Formula, Space group, System, Method, Remark, Result, expt.
Nb2PdS4, P-1, -, GFN1-xTB (tight binding), -, density of states N(E) averaged over approximately EF ± 0.4 eV 0.805 states/eV per atom, -
triclinic Ge₂SbSe₃, "P1̄, #2", "V_Se× (next to 3 Ge), 36-atom cell", r2SCAN, -, density of states N(E) averaged over approximately EF ± 0.4 eV 0.193 states/eV per atom, -
ZrTi2Al5, I4/mmm, "Ge substituting for Al (next to 8 Al and 4 Zr), 1 in 25", r2SCAN, -, a-axis length 3.996 Å; unit cell dimension c 16.64 Å; mean distance between the dopant and its 12 nearest neighbours 2.912 Å; atomic volume change ΔΩ/Ω0 -0.023 %, -
orthorhombic LaTa₂N₄, "Cmcm, #63", "Y_La, 1 in 6", r2SCAN, -, energy of substitution -0.5 eV, -
trigonal HfSTe, "P3m1, #156", "2D form, 1 layer", HSE06+D3(BJ), -, calculated minimum direct energy gap 1.223 eV, -
tetragonal Sn₂TiO₄, "P4₂/mbc, #135", -, BLYP, doubtful: it includes the strain energy of another functional's geometry, formation energy -2.1 eV atom⁻¹, -
(101̄1) rhombohedral In₂Te₃ surface, "R3̄c, #167", 9.2 Å film, HSEsol, -, calculated energy gap 0.9 eV, "bulk In2Te3 (α, F-43m): band gap = 1.03 eV (300 K, indirect, optical)"
tetragonal VW₂Cr₃, "P4/mmm, #123", -, r2SCAN, -, density of states N(E) averaged over approximately EF ± 0.2 eV 0.564 states/eV per atom, -
(100) tetragonal Ta₈Ag surface, "I4/mmm, #139", 9.6 Å film, PBEsol, -, work function Φ 4.0 eV, -
Ge2STe, P21/m, "(110) surface, 6.6 Å film", LDA, doubtful: it includes the strain energy of another functional's geometry, E_surf 0.4 J m⁻², -
(010) orthorhombic Cu₂GeS₃ surface, "Imm2, #44", 16.5 Å film, SG4, -, work function Φ 4.6 eV, -
monoclinic In₄N₃P, "Pm, #6", "C_N (site 2 of 3), 1 in 12", r2SCAN, -, a-axis length 6.058 Å; lattice parameter b 3.618 Å; unit cell dimension c 6.511 Å; mean distance between the dopant and its 4 nearest neighbours 2.164 Å; atomic volume change ΔΩ/Ω0 0.254 %, -
(100) monoclinic Mg₂HfO₄ surface, "C2/m, #12", 10.6 Å film, r2SCAN, -, calculated minimum direct energy gap 4.739 eV, -
cubic V₇Ge, "Pm3̄, #200", "Si_Ge, 1 in 4", LDA, doubtful: it includes the strain energy of another functional's geometry, energy of substitution -0.4 eV, -
trigonal Ho₂CN₂O₂, "P3̄m1, #164", "Lu_Ho, 1 in 8", PBEsol, -, energy of substitution -0.4 eV, -
(100) orthorhombic Au₃Al₂ surface, "Pnma, #62", 6.0 Å film, HSE06, -, density of states N(E) averaged over approximately EF ± 0.2 eV 0.339 states/eV per atom, -